Simulation summary

At the r2SCAN+SOC level, Ti3TaW4 (space group Cmm2) (remark: doubtful: it includes the strain energy of another functional's geometry) shows a heat of formation of 0.0 eV per atom.
At the HSE06 hybrid DFT level, SbGaS$_{2}$Te (space group Cc) (remark: doubtful: it includes the strain energy of another functional's geometry) shows a heat of formation of -0.4 eV per atom.